First-principles data

| formula | space group | functional | volume [Å³/atom] |
|---|---|---|---|
| Rb$_3$K$_2$LiBi$_2$ | R-3m, no. 166 | r2SCAN | 42 |